Calculated properties

Within SCAN+rVV10, Mg<sub>3</sub>YRhNi<sub>7</sub> (Cm) is found to have a density of states within about 0.4 eV of the Fermi energy of 0.893 states/eV per atom.